With HSE, we obtain for La2Cu2O5 (Pbam) (+2.4% biaxial strain in the (001) plane, other dimensions held) a computed electronic band gap of 0.00 eV.
Calculations on ScGe3 (P6_3/mmc) with r²SCAN yield a computed electronic band gap of 0.00 eV.